| Compound | Space group | Case | Method | Remark | Result |
|---|---|---|---|---|---|
| cubic diamond (carbon) | - | Hᵢ–Cᵢ center, charge -1, Cs symmetry, local vibrational mode: the 3rd highest of 7 found about its light atoms, a bend or wag of H across its bond to C | r²SCAN | - | share of the mode's kinetic energy (on the defect's H) 0.76; share of the mode's kinetic energy (on a C 1.31 Å from the defect's C) 0.10; share of the mode's kinetic energy (on the defect's C) 0.07; share of the mode's kinetic energy (on a nearby C) 0.03; angle of the motion from a ⟨100⟩ direction (for the defect's H) 12 degrees |
| amorphous InGaZnO4 of low density (5.24 g/cm³) | - | O atom (bonded to 2 In, 1 Ga and 1 Zn; 3.26 Å from the defect) at an O vacancy (charge 0; the missing O was bonded to 1 In, 1 Ga and 1 Zn; nearest metals Ga at 1.5 Å, In at 1.9 Å, Zn at 3.0 Å, Zn at 3.4 Å and Zn at 3.7 Å) | LAK on r²SCAN geometries | such values missed their lab check; a learned potential made the glass | quadrupole coupling C_Q of ¹⁷O 2.61 MHz |
| germanium (space group Fd-3m) substitutionally doped with silicon to 2.0×10²⁰ atoms/cm³ (0.463 atomic percent) | - | periodic charge-neutral doping, pristine r2SCAN lattice constants, SOC not included, using the L-valley conduction band edge | TASK on r²SCAN geometries | the same calculation in HSE06 missed its lab check; other states lie between the host-like edges; the band edge that is followed isn't the host's outermost in this method | calculated change in the band gap on doping (between the host-like band edges) 0.004 eV |
| clean AlN(10-10) | - | reaction Ge (adatom) + Al (top layer) → Ge (top layer) + Al (adatom) (an adatom's exchange into the top layer), 1.23 nm² cell | RPBE//r²SCAN+rVV10 | not checked against measurements | activation barrier 2.27 eV; reverse barrier 1.05 eV |
| gas-phase dissociative ionization e⁻ + AlMe(OAc) → Al(OAc) + CH3⁺ + 2 e⁻ | - | - | PBE0-D3(BJ)//ωB97X-D3(BJ) | not checked against measurements | thermochemical threshold energy at 0 K 11.96 eV |
| Cl substituting for Ru at the metastable form of the coincidence interface of RuAl(110) with O-terminated α-quartz SiO2(0001) | - | substituting for Ru 0.3 Å from the interface plane, towards the SiO2, one solute atom per 1.26 nm², matched at 10:6 surface cells, rotated by 0°, SiO2 strained by 1.1% and -1% | r²SCAN | not checked against measurements; an idealized interface, with no sites tried inside the SiO2; the partner has distorted; the clean interface may be only metastable; a lower, rearranged form isn't counted; the host has moments that may be an artifact; the interface was relaxed in a higher electronic state; the solute relaxes over 1 Å off that site | segregation energy from a substitutional site in bulk RuAl (negative if bound) -3.89 eV |
| isolated slab with 6 metal-atom layers built from bulk ferroelectric Pca21 HfO₂ in the (011) orientation | - | polar c axis, 37 Å² surface cell with 3 H₂O adsorbed per face and 1 H⁺ moved from the P+ face to the P− face | r²SCAN+rVV10 | not checked against measurements | mean bond length in cation layer 1 (counted from the polarization's positive face) 2.106 Å; mean bond length in cation layer 2 (counted from the polarization's positive face) 2.141 Å; mean bond length in cation layer 3 (counted from the polarization's positive face) 2.129 Å; mean bond length in cation layer 4 (counted from the polarization's positive face) 2.132 Å; mean bond length in cation layer 5 (counted from the polarization's positive face) 2.131 Å; mean bond length in cation layer 6 (counted from the polarization's positive face) 2.109 Å |
| SrAu3In3 | Pmmn | r2SCAN structure, axes a < b < c | HSE06 | - | mean Fermi velocity 9.38 ×10⁵ m/s |
| a shorted capacitor of polar (Pca21) HfO2 (001) between VO2-ended SrVO3(001) electrodes | - | 8 cation planes thick, cubic perovskite SrVO3 strained to fit the film, abrupt single-domain model, polarization counted from cubic fluorite, planes counted from the interface that the polarization points away from | r²SCAN+rVV10 | not checked against measurements; the electrode is strained by up to 7.2%; an electrode reconstructed | density of states at the Fermi level in cation plane 7 0.0070 per eV per cation; density of states at the Fermi level in cation plane 8 0.062 per eV per cation |
| amorphous In-Ga-Zn-O (In:Ga:Zn = 5:1:3) | - | O atom (bonded to 2 In and 2 Zn; 3.82 Å from the defect) at an O vacancy (charge +2; the missing O was bonded to 1 Ga and 2 Zn; nearest metals Zn at 2.4 Å, Zn at 2.5 Å, Ga at 2.7 Å, In at 2.9 Å and Ga at 3.4 Å) | r²SCAN | not checked against measurements; a learned potential made the glass; without the cell's charged background, about 0.2 eV higher per unit of positive charge; with the core hole its sign may differ | initial-state O 1s binding-energy shift (relative to its element's mean in the defect-free film) 0.38 eV; initial-state O 1s binding-energy shift (relative to the same atom without the defect) 0.11 eV |
| H at the Mo(001)/TiN(001) coincidence interface | - | most energetically favourable site, 1 impurity atom per 0.79 nm², cell matching 8:9, misorientation 45°, strain on TiN -0.7%/-0.7% | r²SCAN | an idealized interface, with no sites tried inside the TiN | shortest H-Mo distance from the solute 1.99 Å; shortest H-Ti distance from the solute 2.13 Å; Bader charge of the H solute -0.50 e; Voronoi volume of the H solute 9.9 Å³ |
| hydroxylated m-ZrO₂(1̄11), bridging OH coverage 4.5 nm⁻² | - | reaction O-H* + RuCpEt(CO)2 → O-Ru(C5H5)(CO)2* + C2H6 (RuCpEt(CO)2 = dicarbonyl(cyclopentadienyl)(ethyl)ruthenium), surface cell area 1.33 nm² | r²SCAN+rVV10 | - | length of the new Ru-O bond in the product 2.04 Å |
| Mg + Cr system (two neutral atoms in free space) | - | pair energy minus the sum of the isolated-atom energies, lowest state found | scalar-relativistic Hartree-Fock | not checked against measurements | interaction energy (0.45 Å apart) 833.9 eV; interaction energy (0.5 Å apart) 610.7 eV; interaction energy (0.6 Å apart) 356.2 eV; interaction energy (0.7 Å apart) 228.9 eV; interaction energy (0.8 Å apart) 154.5 eV; interaction energy (0.9 Å apart) 102.3 eV |
| net ALD reaction TiCl₄(g) + 4 SiH₂Cl₂(g) → TiSi₂(s) + 8 HCl(g) + 2 SiCl₂(g) | - | - | optB88-vdW//rev-vdW-DF2 | this method missed its lab check, putting depositions too far uphill | electronic reaction energy 9.45 eV; reaction free energy with each gas at 1 bar (200 °C) 6.12 eV; reaction free energy with each gas at 1 bar (300 °C) 5.48 eV; reaction free energy with each gas at 1 bar (400 °C) 4.83 eV |
| amorphous In-Ga-Zn-O (In:Ga:Zn = 1:1:2) | - | O atom (of those within 4 Å) whose 1s level changes most at interstitial H (charge -1) | r²SCAN | such values missed their lab check; a learned potential made the glass; some sites include a lasting rearrangement of the glass; most sites probably have a lower form | size of the quadrupole coupling C_Q of ¹⁷O (mean over 21 sites) 2.99 MHz; size of the quadrupole coupling C_Q of ¹⁷O (lowest of 21 sites) 1.11 MHz; size of the quadrupole coupling C_Q of ¹⁷O (highest of 21 sites) 4.85 MHz; scatter (1σ) of the size of the quadrupole coupling C_Q of ¹⁷O (over 21 sites) 0.92 MHz; size of the quadrupole coupling C_Q of ¹⁷O (mean over the 5 sites where it's bonded to 2 In and 2 Zn) 2.57 MHz; size of the quadrupole coupling C_Q of ¹⁷O (mean over the 4 sites where it's bonded to 1 In, 1 Ga and 2 Zn) 2.96 MHz |
| CH on W(110) | - | - | RPBE//rev-vdW-DF2 | the same calculation in rev-vdW-DF2 missed its lab check | formation energy (against CH4(g) and H2(g)) 0.23 eV |
| dissociation of adsorbed MoOBr₄ into MoOBr₃* and Br* on Si-terminated t-MoSi₂(112) (tetragonal) | - | - | optB88-vdW//rev-vdW-DF2 | the same calculation in rev-vdW-DF2 missed its lab check; further bonds break past the saddle | energy of the transition state relative to the gas-phase reactant -3.34 eV |
| Si₀.₅Ge₀.₅(100) (2×1) reconstruction with one H on each atom of the dimers | - | etch step H2O2(g) → H2O (near the surface, with no covalent bond to it) + O (on its neighbour Si and the site's own Ge), with the surface's Si-Ge (the named bond) parted (the first reaction of H2O2 near the Ge-Si dimer bond of (*Ge)2(*SiH)GeH), 1.22 nm² supercell | rev-vdW-DF2//r²SCAN+rVV10 | r2SCAN+rVV10 missed its lab check on barriers; another bond may react more easily; one random arrangement of the alloy | activation barrier (from the adsorbed state) 0.54 eV; transition-state energy (relative to the separated reactants) 0.32 eV; reverse barrier 4.82 eV; overall barrier (largest rise from any state to a later one) 0.54 eV |
| one tantalum atom on an unsupported 1T-SnS₂ monolayer with two sulfur vacancies, one on each side, at the closest possible distance | - | - | r²SCAN+rVV10 | not checked against measurements; a trap on the path costs more to leave | barrier to pass through the sheet from where it lands 1.03 eV |
| a-C:H with a hydrogen content of 36 at.% (simulation cell C₉₆H₅₄) | - | one HF molecule, at one cell's bottleneck, in a ring of 21 C atoms, centred 1.37 Å from the nearest atom of the undisturbed glass, closest contact H to H 1.56 Å, at the transition state | r²SCAN+rVV10 | the glass is a bond-switching model | Bader charge of the molecule -0.07 e; bond length in the molecule 0.956 Å; largest displacement of an atom of the glass 0.85 Å; strain energy of the glass 0.43 eV |
| K + Mo system (two neutral atoms in free space) | - | in the lowest electronic state located | scalar-relativistic r²SCAN | - | energy of the next electron configuration found above the lowest (1 Å apart) 0.46 eV; energy of the next electron configuration found above the lowest (1.1 Å apart) 0.02 eV; energy of the next electron configuration found above the lowest (1.2 Å apart) 0.50 eV; energy of the next electron configuration found above the lowest (1.3 Å apart) 0.53 eV; energy of the next electron configuration found above the lowest (1.4 Å apart) 0.21 eV; energy of the next electron configuration found above the lowest (1.5 Å apart) 0.06 eV |
| Cl-doped Σ11 (113)[11̄0] symmetric tilt grain boundary in fcc Ir | - | 1 solute atom per 0.86 nm² | RPBE | only its sign in r2SCAN was checked against measurements | Rice-Wang change in the work of separation per solute atom (negative if embrittling) (solute left where the cleavage finds it) -5.11 eV |
| Si–Si scission by OH⁻(aq) at SiF₂-Si in a Si(100) cluster model (edge site, H-terminated Si10 cage) | - | associative attack at 1 molar etchant, with 3 more water molecules included explicitly | LC-ωPBE-D3(BJ)/SMD//B3LYP-D4 | this method missed its lab check; rough, as its top isn't a saddle | Gibbs energy barrier at 25 °C (largest rise from the reactants or any minimum reached first) 44.1 kJ/mol; log10 of the Eyring rate per bond in s⁻¹ (25 °C, 1 mol/L of etchant) 5.1 |
| SiO₂/Si₀.₇₅Ge₀.₂₅(001) strained to Si | - | Si dangling bond (backed by two Si and one Ge, a centre of the Pb family) near the interface, 0.9 Å into the Si0.75Ge0.25 from interface 1, total charge 0, reaction: Si• + NH3 → Si-NH2 + H | HSE06 | one path at one site in one model; the bonds that change differ from those named; the released atom ends up bonded, not free; may include a change elsewhere in the stack; not checked against measurements | energy of the transition state relative to the neutral dangling bond alone and NH3 in the gas 0.86 eV |